1. amorphous SiO2 with a surface Si-CH3 density of 4.1 nm⁻², O atom (in CO2; bonded to C, and to Si of the surface) of reacted CO2 (turned into C2H3O2 (with CH3 from the slab, on Si)), θ = 0.69 nm⁻²: r²SCAN+rVV10 (remark: one small patch, and a learned potential made the glass; other products may be lower) bond length O-C 1.37 Å, bond length O-Si (to the surface) 1.65 Å, height above the adsorbate-free surface's top heavy atom -1.5 Å
2. neutral He atom interacting with a neutral Se atom in vacuum, lowest-energy spin-unrestricted solution found: scalar-relativistic r²SCAN net number of unpaired spins (0.7 Å apart) 0.00, net number of unpaired spins (0.8 Å apart) 0.00, net number of unpaired spins (0.9 Å apart) 0.00, net number of unpaired spins (1 Å apart) 0.00, net number of unpaired spins (1.1 Å apart) 0.00, net number of unpaired spins (1.2 Å apart) 0.00
3. gas-phase dissociative electron attachment e⁻ + TiF2(NMe2)2 → TiF2(NMe2)⁻ + NMe2: B2GP-PLYP-D3(BJ)//ωB97X-D3(BJ) (remark: not checked against measurements; a ground state's spin is unsure) thermochemical threshold energy at 0 K 2.90 eV
4. reaction of adsorbed MoO(NH)Cl4 with adsorbed H to produce adsorbed MoO(NH)Cl3 and HCl on the Mo/N-terminated (001) surface of β-Mo2N: r²SCAN+rVV10//rev-vdW-DF2 (remark: the same calculation in rev-vdW-DF2 missed its lab check; a much lower path may exist; only an estimate, as no saddle converged; further bonds break past the saddle) activation barrier from the separately adsorbed reactants 2.47 eV
5. gaseous TiCpF⁻, quartet, anion of: (cyclopentadienyl)fluorotitanium: ωB97M-V//ωB97X-D3(BJ) (remark: the doublet is spin-contaminated, so the true gap may differ much; a ground state's spin is unsure) electronic energy of the doublet relative to the quartet 0.11 eV
6. amorphous InGaZnO4 (a-InGaZnO4), In atom (bonded to 5 O; 2.73 Å from the defect) at an O vacancy holding one H (charge -1; as H on metal; the missing O was bonded to 1 In and 3 Zn; nearest metals In at 1.4 Å, Zn at 2.2 Å, Zn at 2.4 Å, Zn at 3.0 Å and In at 3.2 Å): LAK on r²SCAN geometries (remark: such values missed their lab check, which had only other elements; a learned potential made the glass; metals trap two of the electrons, and in HSE06 such forms are almost never as stable as charge +1; includes a lasting rearrangement of the glass) quadrupole coupling C_Q of ¹¹⁵In 269 MHz
7. amorphous In2O3 (a-In2O3), In atom (bonded to 5 O; 2.24 Å from the defect) at interstitial H (charge -1; as a hydroxyl; nearest metals In at 2.2 Å, In at 2.4 Å, In at 2.5 Å, In at 3.0 Å and In at 3.4 Å): HSE06 on r²SCAN geometries (remark: such values missed their lab check, which had only other elements; a learned potential made the glass; it may ionize in a larger cell; metals trap two of the electrons, and in HSE06 such forms are almost never as stable as charge +1) quadrupole coupling C_Q of ¹¹⁵In 330 MHz
8. H atom transfer from adsorbed CH3CNC(CH2)CH2 to the Al-terminated θ-CuAl2(001) surface, leaving CH2C(CH2)NCCH2*: rev-vdW-DF2 (remark: not checked against measurements; the surface itself rearranges) reaction energy (each species adsorbed separately) 0.28 eV
9. amorphous Ga-Zn oxide (Ga:Zn = 1:5), Zn atom (bonded to 4 O; 3.76 Å from the defect) at an O vacancy (charge 0; the missing O was bonded to 4 Zn; nearest metals Zn at 1.4 Å, Zn at 1.9 Å, Zn at 1.9 Å, Ga at 3.3 Å and Zn at 3.5 Å): DFT (r2SCAN) (remark: not checked against measurements; a learned potential made the glass; with the core hole its sign may differ) initial-state Zn 1s binding-energy shift (relative to its element's mean in the defect-free film) 0.15 eV, initial-state Zn 1s binding-energy shift (relative to the same atom without the defect) 0.02 eV
10. C on S's site beside a vacancy of S across the layer in free-standing monolayer 2H-WS2: hybrid DFT (HSE06) (remark: a lower bound, as the guest's own compounds aren't counted; not checked against measurements) formation energy when neutral (W-rich, with C from graphite) 3.00 eV, formation energy when neutral (S-rich, with C from graphite) 5.74 eV
11. orthorhombic TiSi2 [Cmcm], V_Si–F complex, energetically preferred site on the silicon sublattice, fluorine adjacent to 3 Ti and 3 Si: r²SCAN+rVV10 on rescaled r²SCAN geometries (remark: not checked against measurements) binding energy of interstitial F to the vacancy (positive if they attract, without zero-point energy) 2.44 eV, binding energy of interstitial F to the vacancy (positive if they attract, with zero-point energy from r2SCAN) 2.45 eV
12. elementary step cyclo[CCCH2CH2CHCHCH2CH]* + O* -> cyclo[CCCH2CH2CCHCH2CH]* + OH* on the Rh(211) surface: r²SCAN+rVV10//rev-vdW-DF2 (remark: not checked against measurements; the slab's lower magnetic state isn't used) reaction energy (each species adsorbed separately) 0.15 eV
13. SiC [P63mc], Ti on Si's site at the triple Shockley stacking fault (5,3) on (0001), 4H polytype, Zhdanov numbers counted towards the Si face, charge 0, relative to its cubic site in the bulk: PBEsol on rescaled r²SCAN geometries (VASP) (remark: not checked against measurements) site energy (0.9 Å from the fault's middle towards the anion face, in cubic stacking) 0.055 eV, site energy (1.6 Å from the fault's middle towards the cation face, in hexagonal stacking) 0.081 eV, site energy (4.1 Å from the fault's middle towards the cation face, in cubic stacking) 0.009 eV
14. rutile TiO2, (111) film at +0.5% biaxial strain, space group C2, the ideal rutile cell's axes a ≤ b, single domain at 0 K and fixed strain: DFT (PBEsol) (remark: the same calculation in r2SCAN+rVV10 missed its lab check; its symmetry isn't settled; undoped rutile TiO2 comes out much too soft) lowest principal static permittivity 221, middle principal static permittivity 256, highest principal static permittivity 830
15. reaction [Zr(OH)4(H2O)2] (distorted octahedral, S = 0) → [Zr(OH)4(H2O)] (trigonal bipyramidal, S = 0) in water, atom balance closed with H2O(liq): ωB97M-V/SMD//B3LYP-D4 with no outer waters (remark: not checked against measurements) standard Gibbs energy change at 25 °C 7.4 kJ/mol
16. single Zn atom on a pristine 2D GaS sheet, one monolayer thick and freestanding: HSE06+rVV10 on r²SCAN+rVV10 geometries (remark: the same calculation in r2SCAN+rVV10 missed its lab check) binding energy (at its deepest site, against the free atom, positive if bound) 0.14 eV, energy relative to the free atom (at the transition state for passing through) 1.79 eV
17. the third transition state in the aqueous cleavage of the Si-N bond of Si(NH2)3-NH2 (a cluster model of silicon nitride) by H3PO4 with H3O⁺, 3 further explicit waters, etchant at 1 mol/L, its parts already together, associative path; at this point: Si-O forms: ωB97M-V/SMD//B3LYP-D4 Si-N Wiberg bond order (bond to the leaving group) 0.49, intrinsic atomic orbital charge on the central Si 1.72 e, intrinsic atomic orbital charge on the leaving N -0.76 e, Si-O Wiberg bond order (forming bond) 0.20
18. gas-phase protolysis Pt(CH3)2(cod) + HI → Pt(CH3)(cod)I + CH4, cod: 1,5-cyclooctadiene: ωB97M-V//ωB97X-D3(BJ) (remark: this method missed its lab check on transition metals' reaction enthalpies) reaction enthalpy at 298 K -153.3 kJ/mol, Gibbs energy of reaction at 100 °C and 1 bar -150.9 kJ/mol, Gibbs energy of reaction at 200 °C and 1 bar -149.7 kJ/mol, Gibbs energy of reaction at 300 °C and 1 bar -148.2 kJ/mol, Gibbs energy of reaction at 400 °C and 1 bar -146.5 kJ/mol
19. amorphous In-Zn-O with In:Zn = 1:1, O atom (bonded to 2 In and 2 Zn; 3.32 Å from the defect) at interstitial H (charge -1; as a hydroxyl; nearest metals Zn at 2.4 Å, Zn at 2.4 Å, Zn at 2.5 Å, In at 2.7 Å and In at 3.0 Å): DFT (r2SCAN) (remark: such values missed their lab check; a learned potential made the glass; it may ionize in a larger cell; metals trap two of the electrons, and in HSE06 such forms are almost never as stable as charge +1) quadrupole coupling C_Q of ¹⁷O 3.13 MHz, field-gradient asymmetry η 0.54
20. a-HfO2 with an OH site density of 6.7 sites/nm², reaction C3H9OSi* + H2O → C3H10OSi + OH* at a full inhibitor layer of methoxytrimethylsilane (bound by SiMe3(OMe) + H* → SiC3H9* + CH4O; 2.5 per nm²), 1.19 nm² supercell: r²SCAN+rVV10 (remark: one patch of a glass that a learned potential made) Bader charge of the reacting Hf atom at the transition state 2.76 e, Bader charge of the reacting H atom at the transition state 0.64 e
21. (2×2)-O_hcp/Ru(0001) at θ_O = 0.25, surface O atom (bonded to 3 Ru, and to Hf of the adsorbate; 0.1 Å above the adsorbate-free surface's top heavy atom) beside intact adsorbed HfCp(NMe2)3, θ = 0.99 nm⁻²: r²SCAN+rVV10 shortest bond length O-Ru 2.04 Å, longest bond length O-Ru 2.11 Å, bond length O-Hf (to the adsorbate) 2.16 Å
22. gas-phase ligand exchange Ru(EtCp)(dmpd) + AlH3 → RuH(dmpd) + AlH2(EtCp), dmpd: 2,4-dimethylpentadienyl: PW6B95-D3(BJ)//ωB97X-D3(BJ) (remark: not checked against measurements; one step's saddle wasn't found in DFT) transition-state enthalpy at 298 K (relative to the separated reactants, singlet path, step 1 of 2) 32.6 kJ/mol
23. aqueous conversion of [Hf(HPO4)(OH)3(H2O)2]⁻ (distorted octahedral, singlet, ligand bound by 1 phosphoryl O, protonated at phosphoryl O) to [Hf(HPO4)(OH)3(H2O)]⁻ (octahedral, singlet, ligand bound by 2 phosphoryl O, protonated at phosphoryl O), balanced by liquid water; ligand, in any protonation state: phosphate: r²SCAN-D4/SMD//B3LYP-D4 with no outer waters (remark: not checked against measurements) standard Gibbs energy change at 25 °C 8.8 kJ/mol
24. p(2×2) asymmetric-dimer reconstruction of clean Si(100), O atom (bonded to C, and to Si of the surface) of intact adsorbed HCHO, θ = 0.85 nm⁻²: PBEsol ΔSCF on r²SCAN+rVV10 geometries (remark: not checked against measurements) core-level O 1s binding-energy shift (relative to O bonded to C in gaseous HCHO) -3.33 eV
25. aqueous species Sn(C3H4N2)(H2O)3²⁺, distorted seesaw, singlet, ligand bound by 1 ring N, protonated at ring N; ligand, in any protonation state: imidazole: ωB97M-V/SMD//B3LYP-D4 with no outer waters Wiberg bond order from Sn to the ligand's ring N 0.49, lowest Wiberg bond order from Sn to water 0.26, highest Wiberg bond order from Sn to water 0.34
26. orthorhombic Ta3O8 [Pmma]: rev-vdW-DF2 (remark: open d shells are described poorly without a U) shortest O-O distance 2.419 Å, shortest O-Ta distance 1.906 Å, shortest Ta-Ta distance 3.330 Å
27. SiH3CH3* → CH3* + SiH3* reaction on nickel-terminated δ-Ni2Si(100) (axes b < a < c): r²SCAN+rVV10//rev-vdW-DF2 (remark: not checked against measurements) reaction energy (each species adsorbed separately) -0.16 eV
28. gas-phase ion-pair formation e⁻ + Ru(CO)3(PMe3) → Ru(CO)3⁻ + PMe3⁺ + e⁻: r²SCAN-D4//ωB97X-D3(BJ) (remark: not checked against measurements) thermochemical threshold energy at 0 K 7.75 eV
29. Ge [Fd-3m], P on Ge's site at the perfect screw dislocation, Burgers vector 1/2⟨110⟩, line along ⟨110⟩, core structure: glide set, reconstructed with a double period, one defect per 16.1 Å of line: DFT (r2SCAN) distance from P to its nearest atom (in the bulk, charge +1) 2.43 Å, Löwdin charge of P (in the bulk, charge +1) 0.07 e
30. cubic Cu [Fm-3m], brittle cleavage along a (111) sheet of V solutes occupying Cu lattice sites, vanadium sheet concentration 4.52/nm², equivalent to 1 in every 4 primitive planar cells, neutral supercell, to be split at an interlayer distance of 2.06 Å, V in the still intact crystal: DFT (r2SCAN) Bader charge of V 0.97 e, shortest V-Cu distance 2.527 Å, magnetic moment of V 1.96 μB, expansion normal to the sheet 0.10 Å
31. TiAl [P4/mmm], randomly placed Al vacancies, 11.8 per 100 lattice sites, or 24% of the Al sites, atoms at rest, averaged over directions: r²SCAN + Kubo-Greenwood on PBEsol geometries (remark: not checked against measurements; the lattice partly rebuilt itself on relaxing; a cell changed shape, which a film might not allow) residual resistivity 199 μΩ cm, residual resistivity per defect concentration 17 μΩ cm per % of sites
32. interstitial O in a stack of monoclinic HfO2(010) between Mo(110) electrodes with 5.6 more O per nm², 6.4 Å from the electrode's outer plane at interface 1, in the monoclinic HfO2, 9.4×10¹³ per cm²: DFT (r2SCAN) (remark: one site in one model; the defect moves or rebonds away from this site; includes a wider rearrangement of the stack; a lone defect's would differ; only one void was searched; not checked against measurements) formation energy at the electrode's Fermi level (against O2 molecules) -2.15 eV